DFT results

| Compound | Method | Remark | Result |
|---|---|---|---|
| CH3CH(CH3)NCHCHNC(CH3)CH3 adsorbed on Ni/Si-terminated NiSi(010) (axes b < a < c) | RPBE//rev-vdW-DF2 | the same calculation in rev-vdW-DF2 missed its lab check; may include a sideways shift of the top layer, which this method favours | ΔE$_f$ (vs. CH$_4$(g), NH$_3$(g), H$_2$(g)) 8.96 eV |
| cyclo[CH(SiCl$_2$)CHCHCHCH] adsorbed on a Mo/Si-terminated tetragonal MoSi$_2$(110) slab | optB88-vdW//rev-vdW-DF2 | the same calculation in rev-vdW-DF2 missed its lab check | formation energy referenced to gas-phase HCl, SiH$_4$, CH$_4$ and H$_2$ 1.62 eV |